Computed values

With GGA-PBEsol, we obtain for PbCdSn$_2$TeSe$_3$ (space group Pmmm, orthorhombic) a D(E) averaged from about 0.4 eV below to about 0.4 eV above E$_F$ of 0.114 states/eV per atom, a G$_{VRH}$ of 25.92 GPa, a Young's modulus (Voigt–Reuss–Hill average) of 67.30 GPa, a maximum phonon frequency at Γ (simulation cell) of 135.3 cm-1, a ΔE$_{mix}$ vs. Pmmm PbCdSn$_2$Se$_4$ and Pmmm PbCdSn$_2$Te$_4$ of 11.20 meV/atom and a Poisson's ratio (Hill) of 0.298.